Simulation summary

orthorhombic Cs2PdH3Cl (Amm2)
functional: LC-ωPBE
theoretical direct band gap: 8.501 eV
shear modulus (VRH average): 7.06 GPa
VRH Young's modulus: 16.55 GPa
ν_VRH: 0.172
polycrystalline P-wave velocity: 2.166 km s⁻¹
polycrystalline transverse sound velocity: 1.363 km s⁻¹

orthorhombic Ca3CdO4 (Pmmm), biaxially strained by -1% in the (001) plane
functional: PBEsol
theoretical direct band gap: 2.720 eV

trigonal Hg2Zn4S3Se3 (P3m1), [0001] axis strained uniaxially by +1%
functional: DD-r2SCANH
theoretical direct band gap: 1.699 eV

K2Cd2OSe2 (C2/m), +3% biaxial strain in the (010) plane, other dimensions held
functional: GW (G₀W₀@r2SCAN)
theoretical direct band gap: 2.431 eV

rhombohedral KNbO3 (R3m), -1.5% uniaxial strain along [1-100]
functional: WC
theoretical direct band gap: 2.966 eV

hexagonal GeO (P6_3mc)
functional: rev-vdW-DF2
theoretical direct band gap: 2.012 eV

monoclinic InAlGa2Se6 (Cm)
functional: DD-RSH-CAM+SOC
theoretical direct band gap: 1.694 eV

Mg2CdO3 (P42/mmc), on the lattice of Mg2ZnO3
functional: HSE06
theoretical direct band gap: 2.929 eV

monoclinic CdSbP (C2), [100] axis strained uniaxially by +0.5%
functional: LDA
theoretical direct band gap: 0.580 eV

orthorhombic Au2GeS3 (Cmc2_1)
functional: DD-RSH-CAM
theoretical direct band gap: 2.817 eV

tetragonal Ca2PdH4 (I4/mmm)
functional: LMBJ
theoretical direct band gap: 1.095 eV

wurtzite GaN (P63mc), +1.5% shear strain between [0001] and [1-100]
functional: HSE06
theoretical direct band gap: 3.165 eV
lab value: unstrained GaN (P63mc): band gap = 3.4 eV (bulk)

tetragonal Al2GeS (I-42d), biaxially strained by -1.5% in the (110) plane
functional: HSE06
theoretical direct band gap: 2.007 eV
strain energy per atom: 4.588 meV atom⁻¹
mean in-plane normal stress in the tension-positive convention: -2.257 GPa

InAlSb2 (Pmn21)
functional: PBEsol
theoretical direct band gap: 0.450 eV

rhombohedral CsGeCl3 (R3m)
functional: r2SCAN
theoretical direct band gap: 2.305 eV

trigonal GaBP2 (P3m1)
functional: HSE06
theoretical direct band gap: 1.207 eV

orthorhombic Al3BP3As (Pmm2), ε_biax = +1% in the (001) plane, all other strains zero
functional: ωB97X
theoretical direct band gap: 6.138 eV

tetragonal SrCu2O2 (I4_1/amd), [001] axis strained uniaxially by +2%
functional: PBEsol
theoretical direct band gap: 1.678 eV
lab value: unstrained SrCu2O2 (tetragonal, I41/amd): band gap = 3.3 eV (direct)

monoclinic Ag2HgGeS3Te (Cm), biaxially strained by +3% in the (001) plane
functional: HSE06
theoretical direct band gap: 0.818 eV
strain energy per atom: 6.596 meV atom⁻¹
mean in-plane normal stress in the tension-positive convention: 1.400 GPa

cubic Li2PdH6 (Fm-3m)
functional: LDA
theoretical direct band gap: 3.648 eV

orthorhombic Cu2GeSe3, ε_biax = +1% in the (010) plane, all other strains zero
functional: HSE12s
remark: doubtful
theoretical direct band gap: 0.282 eV
lab value: unstrained Cu2GeSe3 (Imm2): band gap = 0.78 eV (direct)

orthorhombic Pb3SeTe2 (Immm)
functional: MVS
theoretical direct band gap: 1.013 eV

LaRhH6 (R-3m)
functional: PBEsol+U+SOC
theoretical direct band gap: 2.079 eV

tetragonal CuHg2AlS4 (I-4)
functional: HSE06
theoretical direct band gap: 1.378 eV

triclinic CsKSb2SSe3 (P1), ε_biax = -2.25% in the (001) plane, all other strains zero
functional: r2SCAN+D3(BJ)-ATM
theoretical direct band gap: 1.889 eV

monoclinic Ba2MgCdZn2Se6 (C2/m), ε_biax = +1.6% in the (010) plane, all other strains zero
functional: LDA
theoretical direct band gap: 1.736 eV

rhombohedral Al5NP4 (R3m)
functional: HSE06
theoretical direct band gap: 1.375 eV
hole effective mass (harmonic mean over directions): 0.401 m_e

Zn3HgS3Te (Pmm2)
functional: MN15-L
theoretical direct band gap: 0.761 eV

orthorhombic LiAsCO (Cmcm)
functional: HSE06+D3(BJ)
theoretical direct band gap: 2.977 eV
hole effective mass (harmonic mean over directions): 0.660 m_e
shear modulus (VRH average): 7.23 GPa
VRH Young's modulus: 19.90 GPa
ν_VRH: 0.377

rhombohedral Be2Zn3Se5 (R3m)
functional: AM05
theoretical direct band gap: 1.904 eV

Zr3SSe5 (P3m1), at 2 GPa
functional: rVV10
remark: doubtful: the gap is so narrow that the bands may be crossed or inverted
theoretical direct band gap: 0.741 eV

trigonal Pb3SSe2 (P-3m1)
functional: PBE0
theoretical direct band gap: 1.242 eV